Simulation summary

Q: What does r2SCAN on HSE06 geometries give for a vacant yttrium site (Va_Y) in C-type yttrium sesquioxide (charge +2, spin 3/2, on the Y site with 6 O at a mean 2.28 Å, about C2 symmetry, nucleus: Y with 6 O at 2.23 to 2.32 Å, 2.28 Å from the atom with the most spin, mean of 2 alike) (remark: the state is in doubt; the ground state is unsure; the isotropic part lacks core polarization)?
A: The isotropic ⁸⁹Y hyperfine coupling a is 1.91 MHz and the axial ⁸⁹Y hyperfine coupling b (A∥ = a + 2b) is -0.33 MHz.